- Ca5Rh12Ga7 (R-3m, no. 166): r²SCAN real relative permittivity (n² − k²) at 633 nm -8.7, imaginary permittivity ε″ at 633 nm 17